V8N (P42/mnm) was studied in r²SCAN, where its magnetization M equals 0.00 Bohr magnetons per atom.